Formula, System, Theory, Remark, Result
dangling bond of Si3≡C• type near the SiO₂ interface with both polar faces of 4H-SiC (model 4), "0.8 Å into the 4H-SiC from interface 2, the C face, (000-1), of 4H-SiC against SiO2, total charge 0, reaction: C• + H2 → C-H + H", r²SCAN+rVV10, one path at one site in one model; the reactants have a lower arrangement; the same calculation in HSE06 missed its lab check, "initial-state energy on the reaction path, measured from the bare neutral dangling bond and isolated H₂ 0.78 eV"
"threefold-coordinated Si atom bonded to two Si and one O, close to the SiO₂/Si(001) interface", "1.2 Å into the Si from interface 1, total charge 0, reaction: Si• + H2 → Si-H + H", r²SCAN+rVV10, "one path at one site in one model; the released atom ends up bonded, not free; the same calculation in HSE06 missed its lab check", "initial-state energy on the reaction path, measured from the bare neutral dangling bond and isolated H₂ -0.01 eV; E_TS − E(DB⁰) − E(H₂, gas) 0.84 eV; ΔE_FS vs. DB⁰ + H₂(g) -0.40 eV; reaction energy referenced to isolated reactants, with the products fully separated 1.00 eV"